r2SCAN meta-GGA predicts that Co3Ni3Te8 in R-3m has an unscreened free-carrier plasma energy ħω_p of 3.02 eV, a lowest principal unscreened plasma frequency of 2.91 eV, an energy of the lowest plasmon mode of 18.28 eV, a solar absorptance of an opaque sample of 45 %, a T_vis of a 10 nm film of 26 % and a width of the photon-energy range with hyperbolic dispersion of 0.00 eV.

r2SCAN meta-GGA predicts that Zn3RuTi4 in P4/mmm has an unscreened free-carrier plasma energy ħω_p of 1.95 eV, an energy of the lowest plasmon mode of 14.84 eV, a solar absorptance of an opaque sample of 45 %, a T_vis of a 10 nm film of 21 %, a width of the photon-energy range with hyperbolic dispersion of 0.00 eV and an average interband ε₂ between 800 and 2500 nm of 34.

r2SCAN meta-GGA predicts that Sn2AgZr in P4/nmm has an unscreened free-carrier plasma energy ħω_p of 4.06 eV, a lowest principal unscreened plasma frequency of 3.37 eV, an energy of the lowest plasmon mode of 14.37 eV, a plasmonic quality factor −ε1/ε2 at 633 nm of 0.01, a solar absorptance of an opaque sample of 42 % and a T_vis of a 10 nm film of 20 %.

r2SCAN meta-GGA predicts that AlCuIrMg3Y3 in P-6 has an unscreened free-carrier plasma energy ħω_p of 3.26 eV, a lowest principal unscreened plasma frequency of 2.56 eV, an energy of the lowest plasmon mode of 13.10 eV, a plasmonic quality factor −ε1/ε2 at 633 nm of 0.37, a solar absorptance of an opaque sample of 37 % and a T_vis of a 10 nm film of 27 %.

r2SCAN meta-GGA gives Tb5Si3C in P63/mcm an unscreened free-carrier plasma energy ħω_p of 1.90 eV, a lowest principal unscreened plasma frequency of 1.15 eV, an energy of the lowest plasmon mode of 14.81 eV, a solar absorptance of an opaque sample of 53 %, a T_vis of a 10 nm film of 28 % and a width of the photon-energy range with hyperbolic dispersion of 0.00 eV.

r2SCAN meta-GGA gives Y5Ru3 in I4/mcm an unscreened free-carrier plasma energy ħω_p of 2.21 eV, a lowest principal unscreened plasma frequency of 1.86 eV, an energy of the lowest plasmon mode of 10.49 eV, a solar absorptance of an opaque sample of 41 %, a T_vis of a 10 nm film of 19 % and a width of the photon-energy range with hyperbolic dispersion of 0.00 eV.

r2SCAN meta-GGA predicts that SnNi2Ca2 in Immm has an unscreened free-carrier plasma energy ħω_p of 3.91 eV, a lowest principal unscreened plasma frequency of 1.96 eV, an energy of the lowest plasmon mode of 5.98 eV, a plasmonic quality factor −ε1/ε2 at 633 nm of 0.34, a solar absorptance of an opaque sample of 42 % and a T_vis of a 10 nm film of 37 %.

r2SCAN meta-GGA predicts that BaSrCa2Au4 in R-3m has an unscreened free-carrier plasma energy ħω_p of 3.82 eV, a lowest principal unscreened plasma frequency of 3.17 eV, an energy of the lowest plasmon mode of 10.46 eV, a plasmonic quality factor −ε1/ε2 at 633 nm of 0.97, a solar absorptance of an opaque sample of 40 % and a T_vis of a 10 nm film of 61 %.

r2SCAN meta-GGA gives Sc6PSe5 in C2/m an unscreened free-carrier plasma energy ħω_p of 2.67 eV, a lowest principal unscreened plasma frequency of 2.12 eV, an energy of the lowest plasmon mode of 18.29 eV, a plasmonic quality factor −ε1/ε2 at 633 nm of 0.43, a solar absorptance of an opaque sample of 52 % and a T_vis of a 10 nm film of 72 %.

r2SCAN meta-GGA predicts that YMgPt2Ge2 in P-3m1 has an unscreened free-carrier plasma energy ħω_p of 5.46 eV, a lowest principal unscreened plasma frequency of 4.11 eV, an energy of the lowest plasmon mode of 16.49 eV, a plasmonic quality factor −ε1/ε2 at 633 nm of 0.27, a solar absorptance of an opaque sample of 43 % and a T_vis of a 10 nm film of 43 %.

r2SCAN meta-GGA predicts that Ti2FeCo in P4/mmm has an unscreened free-carrier plasma energy ħω_p of 4.85 eV, an energy of the lowest plasmon mode of 15.81 eV, a solar absorptance of an opaque sample of 46 %, a T_vis of a 10 nm film of 19 %, a width of the photon-energy range with hyperbolic dispersion of 0.00 eV and an average interband ε₂ between 800 and 2500 nm of 18.

r2SCAN meta-GGA gives Y2ZnSi2 in P4/mbm an unscreened free-carrier plasma energy ħω_p of 2.88 eV, a lowest principal unscreened plasma frequency of 2.68 eV, an energy of the lowest plasmon mode of 14.98 eV, a solar absorptance of an opaque sample of 49 %, a T_vis of a 10 nm film of 23 % and a width of the photon-energy range with hyperbolic dispersion of 0.00 eV.

r2SCAN meta-GGA gives Ti4GeN2S in P-6m2 an unscreened free-carrier plasma energy ħω_p of 4.51 eV, a lowest principal unscreened plasma frequency of 2.79 eV, an energy of the lowest plasmon mode of 16.51 eV, a plasmonic quality factor −ε1/ε2 at 633 nm of 0.20, a solar absorptance of an opaque sample of 40 % and a T_vis of a 10 nm film of 26 %.

r2SCAN meta-GGA gives Rh4Pd2In2C in P4/mmm an unscreened free-carrier plasma energy ħω_p of 3.51 eV, a lowest principal unscreened plasma frequency of 3.45 eV, an energy of the lowest plasmon mode of 21.09 eV, a plasmonic quality factor −ε1/ε2 at 633 nm of 0.45, a solar absorptance of an opaque sample of 38 % and a T_vis of a 10 nm film of 22 %.

r2SCAN meta-GGA predicts that CePt5 in P6/mmm has an unscreened free-carrier plasma energy ħω_p of 4.30 eV, a lowest principal unscreened plasma frequency of 3.58 eV, a plasmonic quality factor −ε1/ε2 at 633 nm of 0.28, a solar absorptance of an opaque sample of 34 %, a T_vis of a 10 nm film of 17 % and an average interband ε₂ between 800 and 2500 nm of 44.

r2SCAN meta-GGA predicts that AuTa3 in P4/mmm has an unscreened free-carrier plasma energy ħω_p of 4.91 eV, an energy of the lowest plasmon mode of 20.16 eV, a plasmonic quality factor −ε1/ε2 at 633 nm of 0.31, a solar absorptance of an opaque sample of 38 %, a T_vis of a 10 nm film of 26 % and a width of the photon-energy range with hyperbolic dispersion of 0.00 eV.

r2SCAN meta-GGA predicts that ZnRhMg2 in Pm has an unscreened free-carrier plasma energy ħω_p of 4.32 eV, a lowest principal unscreened plasma frequency of 3.31 eV, an energy of the lowest plasmon mode of 13.41 eV, a plasmonic quality factor −ε1/ε2 at 633 nm of 0.17, a solar absorptance of an opaque sample of 40 % and a T_vis of a 10 nm film of 30 %.

r2SCAN+rVV10 predicts that Bi2AgPtBa in P4/nmm has an unscreened free-carrier plasma energy ħω_p of 3.55 eV, a lowest principal unscreened plasma frequency of 2.52 eV, an energy of the lowest plasmon mode of 10.96 eV, a solar absorptance of an opaque sample of 48 %, a T_vis of a 10 nm film of 33 % and a width of the photon-energy range with hyperbolic dispersion of 0.00 eV.

r2SCAN meta-GGA predicts that ZnAu2Y in Pnma has an unscreened free-carrier plasma energy ħω_p of 4.20 eV, a lowest principal unscreened plasma frequency of 3.05 eV, an energy of the lowest plasmon mode of 12.57 eV, a plasmonic quality factor −ε1/ε2 at 633 nm of 0.38, a solar absorptance of an opaque sample of 36 % and a T_vis of a 10 nm film of 28 %.

r2SCAN meta-GGA gives Pt2ZrSc in Amm2 an unscreened free-carrier plasma energy ħω_p of 4.10 eV, a lowest principal unscreened plasma frequency of 3.59 eV, an energy of the lowest plasmon mode of 12.88 eV, a solar absorptance of an opaque sample of 42 %, a T_vis of a 10 nm film of 27 % and a width of the photon-energy range with hyperbolic dispersion of 0.00 eV.

r2SCAN meta-GGA predicts that Ir6WSc in P4/mmm has an unscreened free-carrier plasma energy ħω_p of 5.38 eV, an energy of the lowest plasmon mode of 13.68 eV, a solar absorptance of an opaque sample of 38 %, a T_vis of a 10 nm film of 9 %, a width of the photon-energy range with hyperbolic dispersion of 0.00 eV and an average interband ε₂ between 800 and 2500 nm of 34.

r2SCAN meta-GGA gives Zn3Pt2Ir in Cmmm an unscreened free-carrier plasma energy ħω_p of 5.59 eV, a lowest principal unscreened plasma frequency of 5.37 eV, an energy of the lowest plasmon mode of 19.71 eV, a plasmonic quality factor −ε1/ε2 at 633 nm of 0.24, a solar absorptance of an opaque sample of 39 % and a T_vis of a 10 nm film of 25 %.

r2SCAN meta-GGA predicts that PtPdW in Imm2 has an unscreened free-carrier plasma energy ħω_p of 5.57 eV, a lowest principal unscreened plasma frequency of 3.54 eV, a solar absorptance of an opaque sample of 39 %, a T_vis of a 10 nm film of 15 %, a width of the photon-energy range with hyperbolic dispersion of 0.10 eV and an average interband ε₂ between 800 and 2500 nm of 31.

r2SCAN meta-GGA predicts that YCuAu in P-6m2 has an unscreened free-carrier plasma energy ħω_p of 5.40 eV, a lowest principal unscreened plasma frequency of 4.30 eV, an energy of the lowest plasmon mode of 4.74 eV, a spectral width of the transmission window above the plasmon of 0.00 eV, a plasmonic quality factor −ε1/ε2 at 633 nm of 1.3 and a solar absorptance of an opaque sample of 31 %.

r2SCAN meta-GGA gives Sr2Au2Al in C2/c an unscreened free-carrier plasma energy ħω_p of 3.64 eV, a lowest principal unscreened plasma frequency of 2.85 eV, an energy of the lowest plasmon mode of 8.48 eV, a plasmonic quality factor −ε1/ε2 at 633 nm of 0.84, a solar absorptance of an opaque sample of 32 % and a T_vis of a 10 nm film of 38 %.

r2SCAN meta-GGA predicts that Ga3RhLa3Si2 in P-62m has an unscreened free-carrier plasma energy ħω_p of 2.61 eV, a lowest principal unscreened plasma frequency of 2.27 eV, an energy of the lowest plasmon mode of 13.81 eV, a solar absorptance of an opaque sample of 46 %, a T_vis of a 10 nm film of 17 % and a width of the photon-energy range with hyperbolic dispersion of 0.00 eV.

r2SCAN meta-GGA predicts that Al4IrGe in I41/amd has an unscreened free-carrier plasma energy ħω_p of 4.97 eV, an energy of the lowest plasmon mode of 17.17 eV, a solar absorptance of an opaque sample of 48 %, a T_vis of a 10 nm film of 25 %, a width of the photon-energy range with hyperbolic dispersion of 0.00 eV and an average interband ε₂ between 800 and 2500 nm of 12.

r2SCAN meta-GGA predicts that Hf4Sc3 in P63/m has an unscreened free-carrier plasma energy ħω_p of 2.29 eV, an energy of the lowest plasmon mode of 15.38 eV, a solar absorptance of an opaque sample of 44 %, a T_vis of a 10 nm film of 21 %, a width of the photon-energy range with hyperbolic dispersion of 0.00 eV and an average interband ε₂ between 800 and 2500 nm of 33.

r2SCAN meta-GGA predicts that CuLaSrGe3 in Fmmm has an unscreened free-carrier plasma energy ħω_p of 2.92 eV, a lowest principal unscreened plasma frequency of 1.93 eV, an energy of the lowest plasmon mode of 13.57 eV, a solar absorptance of an opaque sample of 53 %, a T_vis of a 10 nm film of 26 % and a width of the photon-energy range with hyperbolic dispersion of 0.00 eV.

r2SCAN meta-GGA predicts that AlZnMg14O16 in Pmmm has an unscreened free-carrier plasma energy ħω_p of 1.55 eV, a lowest principal unscreened plasma frequency of 0.24 eV, an energy of the lowest plasmon mode of 1.50 eV, an onset of interband transitions of 6.77 eV, a spectral width of the transmission window above the plasmon of 5.27 eV and a solar absorptance of an opaque sample of 79 %.

r2SCAN meta-GGA predicts that Lu3Ge4 in Cmcm has an unscreened free-carrier plasma energy ħω_p of 3.38 eV, a lowest principal unscreened plasma frequency of 2.90 eV, an energy of the lowest plasmon mode of 16.23 eV, a solar absorptance of an opaque sample of 46 %, a T_vis of a 10 nm film of 22 % and a width of the photon-energy range with hyperbolic dispersion of 0.00 eV.

r2SCAN meta-GGA gives Al2PtIrCa in P4/nmm an unscreened free-carrier plasma energy ħω_p of 4.59 eV, a lowest principal unscreened plasma frequency of 3.37 eV, an energy of the lowest plasmon mode of 14.84 eV, a plasmonic quality factor −ε1/ε2 at 633 nm of 0.31, a solar absorptance of an opaque sample of 38 % and a T_vis of a 10 nm film of 24 %.